DFT results

r2SCAN+D4 run on Ca2BaI4Br2 (C2, no. 5) (remark: doubtful: it includes the strain energy of another functional's geometry) finished: energy of mixing from BaCa2Br6 and BaCa2I6 in the P-31m structure = 1.705 meV/atom